Task: estimate the r²SCAN on HSE06 geometries result for Zr on Hf's site next to a vacancy of O in HfO2 (Pca21) (charge -1, spin 1/2, on the O site with 4 Hf at a mean 2.18 Å, about C1 symmetry, nucleus: O with 2 Hf at 2.01 to 2.08 Å and 1 Zr at 2.21 Å, 2.21 Å from the atom with the most spin) (remark: the electron may be partly the host's own; in a test radical the isotropic part was over 25% off the all-electron value).
Answer: isotropic ¹⁷O hyperfine coupling a -12.4 MHz and axial ¹⁷O hyperfine coupling b (A∥ = a + 2b) -3.94 MHz

Task: estimate the HSE06 result for Tc_Al in corundum (Al₂O₃) (charge +3, spin 1/2, about C1 symmetry, nucleus: O with 1 Tc at 1.84 Å and 3 Al at 1.93 to 2.16 Å, 1.84 Å from the atom with the most spin).
Answer: isotropic ¹⁷O hyperfine coupling a -3.64 MHz, axial ¹⁷O hyperfine coupling b (A∥ = a + 2b) -15.6 MHz, quadrupole coupling eQVzz/h of ¹⁷O -2.92 MHz, field-gradient asymmetry η 0.74, net spin on the atom (in its Voronoi cell) 0.066 electrons and net s spin on the atom (in its PAW sphere) 0.001 electrons

Q: What does HSE06 give for Zr_Si–Liᵢ in alpha-quartz SiO₂ (charge 0, spin 1/2, about C2 symmetry, nucleus: O with 1 Si at 1.58 Å, 1 Li at 1.82 Å and 1 Zr at 2.08 Å, 2.08 Å from the atom with the most spin, mean of 2 alike)?
A: The isotropic ¹⁷O hyperfine coupling a is -5.95 MHz, the axial ¹⁷O hyperfine coupling b (A∥ = a + 2b) is -4.40 MHz, the quadrupole coupling eQVzz/h of ¹⁷O is -2.91 MHz, the field-gradient asymmetry η is 0.45, the net spin on the atom (in its Voronoi cell) is 0.060 electrons and the net s spin on the atom (in its PAW sphere) is 0.001 electrons.

Q: What does DD-PBE0 on HSE06 geometries give for Cr_Zr in monoclinic ZrO₂ (charge +1, spin 1/2, about C1 symmetry, nucleus: O with 1 Cr at 1.84 Å and 2 Zr at 2.11 to 2.13 Å, 1.84 Å from the atom with the most spin)?
A: The isotropic ¹⁷O hyperfine coupling a is 3.46 MHz, the axial ¹⁷O hyperfine coupling b (A∥ = a + 2b) is -5.79 MHz, the quadrupole coupling eQVzz/h of ¹⁷O is -3.89 MHz and the net spin on the atom (in its Voronoi cell) is -0.014 electrons.

Task: estimate the PBEsol on HSE06 geometries result for Al_Zr–N_O in HfZrO₄ (Pc) (polar orthorhombic phase, Hf and Zr in alternate (001) planes, charge +1, spin 1/2, on the O site with 1 Hf and 2 Zr at a mean 2.11 Å, about C1 symmetry, nucleus: O with 2 Hf at 2.03 to 2.13 Å and 1 Zr at 2.11 Å, 2.61 Å from the atom with the most spin).
Answer: isotropic ¹⁷O hyperfine coupling a -7.17 MHz, axial ¹⁷O hyperfine coupling b (A∥ = a + 2b) -6.09 MHz, quadrupole coupling eQVzz/h of ¹⁷O 1.34 MHz and net spin on the atom (in its Voronoi cell) 0.038 electrons

Q: What does HSE06 give for Tc on Zn's site in wurtzite ZnO (P63mc) (charge +1, spin 2, about Cs symmetry, nucleus: O with 3 Zn at 1.99 to 2.01 Å and 1 Tc at 2.10 Å, 2.1 Å from the atom with the most spin)?
A: The isotropic ¹⁷O hyperfine coupling a is 0.37 MHz, the axial ¹⁷O hyperfine coupling b (A∥ = a + 2b) is 1.47 MHz, the quadrupole coupling eQVzz/h of ¹⁷O is -0.64 MHz, the field-gradient asymmetry η is 0.78, the net spin on the atom (in its Voronoi cell) is 0.048 electrons and the net p spin on the atom (in its PAW sphere) is 0.009 electrons.

Task: estimate the HSE06 result for N_O–Va_Mg in MgO (charge +1, spin 1, about Cs symmetry, nucleus: O with 6 Mg at 2.09 to 2.18 Å, 2.81 Å from the atom with the most spin, mean of 2 alike).
Answer: isotropic ¹⁷O hyperfine coupling a -1.07 MHz, axial ¹⁷O hyperfine coupling b (A∥ = a + 2b) -1.74 MHz, quadrupole coupling eQVzz/h of ¹⁷O 0.56 MHz, field-gradient asymmetry η 0.79, net spin on the atom (in its Voronoi cell) 0.017 electrons and net p spin on the atom (in its PAW sphere) 0.014 electrons

Task: estimate the HSE06 result for Li_Ga–Sn_Ga in beta-Ga₂O₃ (C2/m) (charge 0, spin 1/2, on the Ga site with 6 O at a mean 2.00 Å and the Ga site with 6 O at a mean 2.00 Å, about C1 symmetry, nucleus: O with 2 Ga at 1.80 Å and 1 Li at 1.97 Å, 2.91 Å from the atom with the most spin).
Answer: isotropic ¹⁷O hyperfine coupling a -8.84 MHz, axial ¹⁷O hyperfine coupling b (A∥ = a + 2b) -5.98 MHz, quadrupole coupling eQVzz/h of ¹⁷O 5.75 MHz, field-gradient asymmetry η 0.57, net spin on the atom (in its Voronoi cell) 0.033 electrons and net s spin on the atom (in its PAW sphere) 0.001 electrons

Task: estimate the HSE06 result for Cu_Hf in zircon-type HfSiO₄ (charge -2, spin 1/2, about C2v symmetry, nucleus: O with 1 Si at 1.62 Å, 1 Cu at 2.06 Å and 1 Hf at 2.19 Å, 2.06 Å from the atom with the most spin, mean of 2 alike).
Answer: isotropic ¹⁷O hyperfine coupling a -45.5 MHz, axial ¹⁷O hyperfine coupling b (A∥ = a + 2b) -6.80 MHz, quadrupole coupling eQVzz/h of ¹⁷O 3.50 MHz, field-gradient asymmetry η 0.87, net spin on the atom (in its Voronoi cell) 0.037 electrons and net s spin on the atom (in its PAW sphere) 0.005 electrons